TiN in Fm-3m, cleavage through a sheet of Sc on Ti sites in the (100) plane, 2.79 Sc per nm² or 1 per 4 primitive cells of the plane, neutral cell, cut between atomic planes 2.12 Å apart, with Ti and N outermost on both sides by r²SCAN => cleavage stress σ at an opening of 2.2 Å (unrelaxed) 2.36 GPa
the aqueous cleavage of the Si-N bond of Si(OH)3-NHSiH3 (a cluster model of silicon nitride) by HF2⁻, no further explicit waters, etchant at 1 mol/L, associative path by ωB97M-V/C-PCM//B3LYP-D4 (remark: this method missed its lab check; the change with temperature is unreliable; with so few waters the barrier may be far off; ωB97M-V's Si-N barriers are far below those from measured etch rates) => base-10 logarithm of the per-bond Eyring rate in s⁻¹ at 80 °C and an etchant concentration of 1 mol L⁻¹ 5.1
HCOOH* dissociation to HCOO* and H* on the Ru(101̄5) surface at a Cp precoverage of 1.8 nm⁻², 1.69 nm² of surface per periodic cell by r2SCAN+rVV10//rev-vdW-DF2 (remark: the same calculation in rev-vdW-DF2 missed its lab check on clean surfaces' barriers; the clean surface's cell may differ in width) => TS energy shift, covered minus clean surface, gas-referenced -0.04 eV
clean W(110), one impact of a neutral 75 eV Ar atom, incidence: normal, impact parameters: 0.87 Å (first-layer W) and 0.84 Å (W, 2.1 Å deep), slab temperature: 0 K, depth origin: topmost host atom, positive downward by r2SCAN molecular dynamics (remark: one trajectory, not a mean) => change in potential energy ΔU at t = 113.4 fs 30.60 eV, change in potential energy ΔU at t = 700 fs 10.76 eV
rhombohedral yttrium oxyfluoride, Ir-for-Y substitution (Ir_Y) by r2SCAN with HSE06 band edges (remark: spin-orbit coupling matters here, and is left out; less sure for a partly filled d or f shell; the host's gap may be too narrow) => acceptor ionization energy (0/-1) 3.12 eV, (0/-1) defect level below the bottom of the conduction band 3.52 eV, (-1/-2) defect level above the top of the valence band 3.83 eV, (-1/-2) defect level below the bottom of the conduction band 2.81 eV
TiO₂ in the rutile structure with Ti partially replaced by Pb and Ta (1 and 2, respectively, in 16 formula units), most favorable arrangement found, P1 symmetry, no external stress by DD-PBE0 on r2SCAN+rVV10 geometries (remark: not checked against measurements; the rutile cell can't hold a distortion that may lower it) => theoretical band-gap energy 1.64 eV
O vacancy near the interface of the (001) face of monoclinic ZrO₂ on amorphous SiO₂, 4.6 Å into the amorphous SiO2 from interface 2, at a site bonded to 2 Si, Fermi level at the VBM of monoclinic ZrO2, against O2 molecules by r²SCAN (remark: one site in one model; not checked against measurements) => defect formation energy E_f for q = +1 5.12 eV, defect formation energy E_f for q = 0 5.77 eV
α-cristobalite SiO2(101) with 4.9 single silanols per nm², C atom (in C9H24N3O3Zr; bonded to 2 H, N and C; one of 2 alike) of the adsorbed product of the step O-Zr(NEtMe)3* + O3 → O-Zr(NEtMe)2(NMeCHMe-OOOH)* (earlier: Zr(NEtMe)4 binds at O-H and loses NEtMe as HNEtMe), coverage 0.61 per nm² by HSE06 ΔSCF on r2SCAN+rVV10 geometries (remark: not checked against measurements; the product may have lower forms) => core-level C 1s binding-energy shift relative to C bonded to 2 H, N and C in gaseous Zr(NEtMe)4 -0.08 eV
first transition state in the aqueous oxidation of the Si-Si bond of SiF₃-SiH(SiH₃)₂ (a cluster model of silicon) by H₂O₂, 3 further explicit waters, etchant at 1 mol/L, multistep oxidation; at this point: Si-O forms and H transfer by B3LYP-D4/C-PCM => interatomic distance r(Si-Si) for the bond to the departing group 2.340 angstrom, magnitude of the imaginary frequency ν‡ 387 cm-1, incipient Si–O bond length 1.968 angstrom, angle between the forming bond and the leaving-group bond 89 degrees
F interstitial in amorphous In-Ga-Zn-O (In:Ga:Zn = 2:1:3), site where it relaxes to a fluoride ion in the -1 charge state, d(F–Zn) = 2.09 Å, d(F–In) = 2.27, 2.37 Å, E_F = E_C, μ_F = ½E(F₂) by r²SCAN (remark: a learned potential made the glass; not checked against measurements; one site in one model) => E^f (q = -1) -3.29 eV
β-phase Ga₂O₃ (010) facet with a hydroxyl layer of 5.8 terminally bound and 5.8 bridge-bonded OH per nm², adsorbed product of the step O-GaEt2* + H2O → O-GaEt(OH)* + C2H6 (earlier: GaEt3 binds at O-H and loses Et as C2H6), θ = 0.73 nm⁻² by r2SCAN on r2SCAN+rVV10 geometries (remark: the product may have lower forms) => ΔE_vac relative to the adsorbate-free surface -0.30 eV
β-silicon nitride, P–O complex (P_Si–Oᵢ), charge 0, Cs symmetry, local vibrational mode: the 2nd highest of 3, mostly of atoms other than the defect's P and O, in a phonon gap by PBEsol at r2SCAN's lattice (remark: its lab check passed, but had no case like this) => mode frequency (harmonic) 827 cm-1
orthorhombic ZnMgO₂ in Pmc2₁, H in an interstitial position (Hᵢ), ordered compound, μ_i set to the pure elements by rev-vdW-DF2 with HSE06 band edges (remark: a lower state may be missing; not checked against measurements) => formation energy (E_F = E_g/2) -0.07 eV, favoured charge state with the Fermi energy at the middle of the band gap 1 e
homogeneous gas-phase protolytic reaction between Al(C₂H₅)(NH₂)₂ and NH₃ producing Al(NH₂)₃ and C₂H₆ by ωB97X-D3(BJ) => reaction entropy change ΔS at 298 K and a pressure of 1 bar -5.5 J/(mol K), change in zero-point energy on reaction 1.2 kJ mol⁻¹
a-InZnO (In:Zn = 2:1), O atom (neighbours In at 2.14 Å (which has 5 O), In at 2.19 Å (5 O), In at 2.31 Å (4 O), In at 2.54 Å (6 O); 2.1 Å from the defect) at an O vacancy (charge 0; the missing O was bonded to 3 In; nearest metals In at 1.9 Å, In at 2.0 Å, In at 2.5 Å, Zn at 3.0 Å and Zn at 3.1 Å) by LAK with a full core hole on r2SCAN geometries (remark: such values missed their lab check; a learned potential made the glass) => O K-edge absorption onset shift relative to the same atom without the defect -0.28 eV, defect-induced shift of the same atom's O K-edge absorption centroid 0.07 eV
cubic iridium in Fm3̄m, (3 3 -1) surface, non-reconstructed, misoriented from the (110) plane by PBEsol (remark: not checked against measurements) => E_vac − E_F 5.16 eV
clean Rh(111), band of the antisymmetric deformation of CH3 bonded to C (mixed with the umbrella of CH3 bonded to C; the lower in wavenumber of 2 such; one mode per cell) at the reacting site before the step Et* + H* → C2H6 (earlier: C2H6 dissociates at a bond to H), cell covering 1.0 square nanometres by PBEsol (remark: not checked against measurements) => infrared band strength per cell for out-of-plane polarisation 0.9 km/mol
m-zirconium oxide, Cl–Mg complex (Cl_O–Mg_Zr), charge -2, spin 1/2, on the O site with 3 Zr at a mean 2.09 Å, about C1 symmetry, nucleus: Zr with 7 O at 2.03 to 2.28 Å, 3.98 Å from the atom with the most spin by PBEsol on HSE06 geometries (remark: hardly checked against measurements for such a metal; the orbital term is left out, and may be large; the isotropic part lacks core polarization) => axial hyperfine parameter b of ⁹¹Zr (defined by A∥ = a + 2b) 1.26 MHz
Co_Mo-V_Te defect pair in a free-standing 2H-MoTe₂ monolayer by rev-vdW-DF2 (remark: not checked against measurements) => formation energy when neutral (from hcp Co, bcc Mo and solid Te) 3.10 eV
amorphous In-Ga-Zn oxide (In:Ga:Zn = 3:1:1), O atom (bonded to 1 In and 2 Ga at 1.85 to 2.21 Å), defect-free, quenched sample 6 by r²SCAN (remark: such values missed their lab check; a learned potential made the glass) => nuclear quadrupole coupling constant C_Q of ¹⁷O 3.38 MHz, asymmetry parameter of the nuclear quadrupole interaction 0.42
a-In–Ga–Zn–O with cation ratio In:Ga:Zn = 4:2:3, H atom (neighbours Ga at 1.67 Å (which has 2 O), Zn at 1.84 Å (3 O); nearest O at 2.73 and 2.77 Å) at an O vacancy holding two H (charge 0; as two H on metals; the missing O was bonded to 1 In, 1 Ga and 2 Zn; nearest metals Ga at 1.6 Å, Zn at 1.9 Å, In at 2.5 Å, Zn at 2.7 Å and Zn at 3.4 Å) by HSE06 on r2SCAN geometries (remark: such values missed their lab check, which had only other elements; a learned potential made the glass) => quadrupolar coupling C_Q(²H) 0.050 MHz, asymmetry parameter of the nuclear quadrupole interaction 0.56
SiOₓ glass (x = 1.5, simulated as Si₄₄O₆₆), one Ar atom, lowest-energy interstitial site of one cell, centre 3.01 Å from the nearest pristine host atom, shortest contact with the host Ar···O 3.06 Å by r2SCAN on r2SCAN+rVV10 geometries (remark: not checked against measurements; the glass is a bond-switching model) => E_sol (vs. free gas, < 0 if bound) -0.04 eV
hydrolysis of Si(CH₂Cl)(CH₃)₂-OSiH₃ at the Si-O bond by H2O in water (cluster model of a silylated oxide or low-k film), competing associative path, not the lowest found, 3 extra explicit waters, pure water by PBE0-D3(BJ)/SMD//B3LYP-D4 (remark: this method missed its lab check) => Gibbs free energy of activation ΔG‡ at 25 °C for the greatest climb from the reactants or any previously reached minimum 131.9 kJ mol⁻¹
CH₂C(ads) → CH₂(ads) + C(ads) on Al-terminated NiAl(100) by rev-vdW-DF2 (remark: not checked against measurements) => reaction energy with each species adsorbed separately -0.83 eV